Crystal	Symmetry	System	Method	Remark	Result
YRuSn3	I4mm	(100) surface, 9.3 Å film	hybrid DFT (HSE06)	doubtful: the cells may differ in a second way, such as a distortion that only some of them made, so their differences needn't come from the stated change	density of states within about 0.2 eV of the Fermi level 0.317 states/eV per atom
RuCo$_2$Ni$_2$	C2/m	-	PBEsol+DMFT	-	largest lasting moment of a d shell in the paramagnet 0.805 μB; largest instantaneous moment of a d shell 1.636 μB; mass enhancement of the quasiparticles 2.059
SrCaPd$_2$CuGe$_3$	P1	-	hybrid DFT (HSE06)	-	density of states within about 0.4 eV of the Fermi level 0.395 states/eV per atom; energy of mixing from Ca2Pd2CuGe3 and Sr2Pd2CuGe3 in the Amm2 structure 3.800 meV/atom
Ba$_2$Ag$_3$GaSn$_4$	P$\bar{4}$m2	-	DFT-PBEsol	-	density of states within about 0.4 eV of the Fermi level 0.400 states/eV per atom
CsZnAgS2	Cmme	-	r²SCAN-L	doubtful	hole mass (harmonic mean over directions) 0.844 m_e
YNiGa	Pnma	-	DFT-PBEsol	-	density of states within about 0.4 eV of the Fermi level 0.668 states/eV per atom
Mg$_2$LaZn$_2$Sn$_2$	R$\bar{3}$m	-	DFT-PBEsol	-	volume 22.3 Å³/atom
MgPd$_2$Ga	P4/mmm	neutral Ga antisite on the Pd site (Ga$_{\mathrm{Pd}}$), 32-atom cell, chemical potentials of the pure elements	hybrid DFT (HSE06)	doubtful: it includes the strain energy of another functional's geometry	formation energy 1.53 eV
NbRu6Al5	Immm	-	MACE-MPA-0 (machine-learned potential)	-	bulk modulus 216 GPa
Ba$_2$ZnNSb	P2$_1$/m	-	MACE-MPA-0 (machine-learned potential)	-	shear modulus (Hill average) 19.33 GPa; Young's modulus (Hill average) 49.22 GPa; highest zone-centre vibration of the computed cell 484.8 cm⁻¹; Poisson's ratio (Hill average) 0.273; longitudinal speed of sound in a polycrystal 3.366 km/s; transverse speed of sound in a polycrystal 1.879 km/s
SrTeH6	C2/m	-	DFT (r2SCAN)	-	volume 20.8 Å³/atom
La$_3$Ag$_3$In	P$\bar{1}$	substitutional Au impurity at the Ag site (Au$_{\mathrm{Ag}}$) (next to 1 Ag, 1 In and 7 La), site fraction 1/12	DFT (r2SCAN)	-	lattice constant a 4.605 Å; lattice constant b 6.095 Å; lattice constant c 15.27 Å; mean distance from the doped site to its 9 nearest neighbours 3.208 Å; change in volume per atom -0.341 %
Rb4GaI5	I4	(100) surface, 11.2 Å film	hybrid DFT (HSE06)	-	surface energy 0.09 J/m2
BaPd$_6$Si$_4$	P$\bar{6}$m2	neutral Si vacancy (V$_{\mathrm{Si}}$) (9-fold site), 33-atom cell, chemical potentials of the pure elements	MACE-MPA-0 (machine-learned potential)	-	formation energy 2.33 eV
Ti$_6$AuGa$_5$	Immm	(001)-oriented surface, 5.9 Å thin film	PET-MAD-S 1.6 (machine-learned potential)	-	surface energy 1.77 J/m2
Y2Ni4AlSi3	P-4m2	-	mTASK	-	density of states within about 0.4 eV of the Fermi level 0.504 states/eV per atom
MgRh2Si	Fm-3m	-	DFT-PBEsol	-	density of states within about 0.4 eV of the Fermi level 0.372 states/eV per atom
PtIn$_5$	I4/mcm	-	DFT (r2SCAN)	-	volume 23.1 Å³/atom
Hf$_2$Al	I4/mcm	(100)-oriented surface, 10.1 Å thin film	r²SCAN+rVV10+SOC	-	density of states within about 0.2 eV of the Fermi level 0.770 states/eV per atom
U$_2$MoWB$_8$	Amm2	-	DFT-PBEsol	-	calculated band gap 0.00 eV
RuTlF$_6$	R$\bar{3}$m	(11$\bar{2}$0)-oriented surface, 15.5 Å thin film	hybrid DFT (HSE06)	-	calculated band gap 3.12 eV
Au$_5$Ag	Amm2	neutral interstitial B (B$_{\mathrm{i}}$), 36-atom supercell, Ag-rich conditions	r²SCAN+SOC	doubtful: it includes the strain energy of another functional's geometry	formation energy 1.25 eV
InAuCuBi	P3m1	(11$\bar{2}$0)-oriented surface, 4.3 Å thin film	r²SCAN+SOC	doubtful: it includes the strain energy of another functional's geometry	surface energy 0.64 J/m2
LiHAlPO₅	P1̄	Pb_Al center (site 1 of 2), 1 in 4	DFT (r2SCAN)	-	substitution energy 7.86 eV
Ca$_2$Mg$_3$Ag	P6$_3$/mmc	(10$\bar{1}$0)-oriented surface, 10.5 Å thin film	DFT (r2SCAN)	-	surface energy 0.70 J/m2
LaRuFeP2	I-4m2	Zr substituting for La, 1 in 5	DFT (r2SCAN)	-	substitution energy 1.94 eV
Mg$_2$La$_3$Ag	P4/mmm	substitutional Cu impurity at the Ag site (Cu$_{\mathrm{Ag}}$), site fraction 1/4	WC	doubtful: it includes the strain energy of another functional's geometry	substitution energy 0.51 eV
La2NiS	Cmcm	-	DFT (r2SCAN)	-	lattice constant a 4.020 Å; lattice constant b 23.61 Å; lattice constant c 4.187 Å
Sc$_2$Mn$_3$Fe	P6$_3$/mmc	neutral Sc antisite on the Fe site (Sc$_{\mathrm{Fe}}$), 36 atoms/cell	PBEsol+DMFT	-	largest lasting moment of a d shell in the paramagnet 0.788 μB; largest instantaneous moment of a d shell 2.243 μB
ZrP$_2$O$_7$	Pnnm	(001)-oriented surface, 5.4 Å thin film	DFT (r2SCAN)	-	calculated band gap 4.18 eV
Rb$_3$NaAu$_2$Bi$_2$	Pm	-	DFT (r2SCAN)	-	volume 36.6 Å³/atom
Nb$_6$MoCr	I4/mmm	-	SevenNet-0 (machine-learned potential)	-	formation energy -0.01 eV/atom